Computed values

a collision-limit estimate on ωB97M(2)//PBE0-D3(BJ) predicts that the gas-phase reaction WO2(OiPr)2 → WO2(OiPr) + OiPr (remark: not checked against measurements) has an upper-bound log10 k(p→∞) at 200 °C, with k in s⁻¹ of -30.3, an upper-bound log10 k(p→∞) at 300 °C, with k in s⁻¹ of -21.4 and an upper-bound log10 k(p→∞) at 400 °C, with k in s⁻¹ of -15.1.
a collision-limit estimate on ωB97M-V//PBE0-D3(BJ) predicts that the gas-phase reaction SiCpMe3 → SiCpMe2 + Me (remark: not checked against measurements) has an upper-bound log10 k(p→∞) at 200 °C, with k in s⁻¹ of -24.7, an upper-bound log10 k(p→∞) at 300 °C, with k in s⁻¹ of -17.2 and an upper-bound log10 k(p→∞) at 400 °C, with k in s⁻¹ of -11.8.